First-principles data

Calculations on the cesium palladium bismuth antimonide Cs₂PdBiSb (Amm2) (1 + 1 superlattice) with HSE06 yield an enthalpy of formation of -0.57 eV/atom.